First-principles data

| formula | space group | case | theory | remark | result |
|---|---|---|---|---|---|
| 1T-NiTe$_2$ | - | point defect Mn$_{Ni}$, 1 out of 9 | DFT-PBEsol | doubtful | average bond length at the dopant site (6 nearest neighbors) 2.613 Å |
| monoclinic MoO$_2$Br$_2$ | Cc | atomically thin sheet, 2L | rev-vdW-DF2 | doubtful | hole effective mass (harmonic mean over directions) 1.176 m0 |
| monoclinic Mg$_2$CdZn$_3$O$_6$ | Cm | - | DFT-PBEsol | doubtful | hole effective mass (harmonic mean over directions) 0.593 m0 |
| tetragonal ZrSn$_2$GeO$_8$ | I$\bar{4}$ | - | MACE-MPA-0 (machine-learned potential) | - | cell volume per atom 11 A^3/atom |